{"formula": "Sc₃Al₂InN₆", "sg": "Cm", "xc": "DFT (LDA)", "remark": "doubtful", "conduction-band effective mass [m_e]": 0.27}
{"formula": "rhombohedral moly disulfide", "case": "ultrathin sheet, 2-layer", "xc": "LDA (VWN)", "remark": "doubtful", "conduction-band effective mass [m_e]": 0.75}
{"formula": "3R-MoSSe", "xc": "PBE+D3(BJ)", "conduction-band effective mass [m_e]": 0.59}
{"formula": "KRbHfCl₆", "sg": "F4̄3m", "xc": "DFT (LDA)", "remark": "doubtful", "conduction-band effective mass [m_e]": 1.80}